* FeAu2In (Pmmm): hybrid DFT (HSE06) computed band gap 0.00 eV